Simulation summary

HSE predicts that a substitutional K impurity at the Al site (KAl) in Al7InN8 [Cm] (ordered compound, not a random alloy, Wyckoff site 2a, 4 × N at d_avg = 1.91 Å) (remark: this charge state isn't settled) has a d_min(K–N), q = +1 of 2.39 angstrom, a displacement of K from the lattice site in charge state +1 of 0.04 angstrom, a d_min(K–N), q = -1 of 2.36 angstrom, a displacement of K from the lattice site in charge state -1 of 0.17 angstrom, a d_min(K–N), q = -2 of 2.39 angstrom and a displacement of K from the lattice site in charge state -2 of 0.14 angstrom.
r²SCAN predicts that monoclinic (P21/c) ZrO2 with Al on 3.12% of the cation sites, Gd on 3.12% of the cation sites and compensating vacancies on 1.56% of the O sites (stress-free, one quasi-random Zr30AlGdO63 cell) (remark: not checked against measurements) has a relative energy with respect to the ferroelectric Pca2_1 phase of -43.6 meV per formula unit.
harmonic transition-state theory on RPBE//rev-vdW-DF2 gives SiCl2CH3(ads) → SiClCH3(ads) + Cl(ads) on the W(110) surface (remark: further bonds break past the saddle) a 200 °C forward rate constant, log10(k/s⁻¹) of 11.6, a 300 °C forward rate constant, log10(k/s⁻¹) of 11.8, a 400 °C forward rate constant, log10(k/s⁻¹) of 12.0 and a log10 of the backward rate constant in site⁻¹ s⁻¹ at 300 °C and unit coverages of 8.5.
LAK on r2SCAN geometries gives an O atom (bonded to 1 In, 1 Ga and 1 Zn; 3.08 Å from the defect) at an O vacancy (charge 0; the missing O was bonded to 1 In, 1 Ga and 1 Zn; nearest metals Ga at 1.7 Å, Zn at 1.8 Å, In at 2.4 Å, Zn at 3.2 Å and In at 3.4 Å) in a-InGaZnO4 (remark: such values missed their lab check; a learned potential made the glass) a nuclear quadrupole coupling constant C_Q of ¹⁷O of 3.13 MHz.
RPBE ΔSCF on r2SCAN+rVV10 geometries predicts that a Si atom (bonded to N and 3 C) of intact adsorbed SiMe3(NMe2) on (2×2)-O/Ru(0001) (0.25 ML, hcp hollow) (coverage = 0.99/nm2) (remark: not checked against measurements; the hole is probably overscreened in this small cell) has a core-level Si 2p3/2 binding-energy shift (relative to Si bonded to N and 3 C in gaseous SiMe3(NMe2), after adding the adsorbate-free surface's work function) of -0.09 eV.
r²SCAN predicts that a Ga atom (neighbours O at 1.86, 1.86, 1.90, 1.91 and 2.13 Å; nearest metal In at 2.99 Å; 3.01 Å from the defect) at an O vacancy (charge +2; the missing O was bonded to 1 In and 2 Ga; nearest metals Ga at 1.7 Å, Ga at 1.8 Å, In at 2.1 Å, Ga at 3.0 Å and Ga at 3.2 Å) in amorphous In-Ga oxide (In:Ga = 1:1) (remark: such values missed their lab check; a learned potential made the glass) has a ⁷¹Ga quadrupolar coupling constant C_Q of 7.8 MHz and an EFG asymmetry parameter η of 0.78.
harmonic transition-state theory on optB88-vdW//rev-vdW-DF2 predicts that H scission step BHOC(CH3)(CHC(CH3)(O))* → BOC(CH3)(CHC(CH3)(O))* + H* on the (111) facet of Cu (remark: the same calculation in rev-vdW-DF2 missed its lab check on barriers) has a 200 °C forward rate constant, log10(k/s⁻¹) of 9.6, a 300 °C forward rate constant, log10(k/s⁻¹) of 10.2, a 400 °C forward rate constant, log10(k/s⁻¹) of 10.7 and a log10 of the backward rate constant in site⁻¹ s⁻¹ at 300 °C and unit coverages of 10.1.
HSE gives O_i defect in amorphous In-Ga-Zn oxide, cation ratio In:Ga:Zn = 2:3:1 (at a site where it rests at charge 0 as a peroxide ion, with O bonded to Ga at 1.95 Å, In at 2.11 Å, and O bonded to Ga at 2.09 Å, In at 2.17 Å, In at 2.27 Å) (remark: a learned potential made the glass; not checked against measurements, and a related check on crystals missed; one site in one model) a (0/2−) defect level above the top of the valence band of 1.56 eV.